DFT results

Q: What does r2SCAN+rVV10 give for Pb on Ge's site in cristobalite-like GeSe2 (I-42d)?
A: The nearest-neighbour Pb–Se distance, charge state -2 is 2.82 Å and the lead displacement from the lattice site in the -2 charge state is 0.58 Å.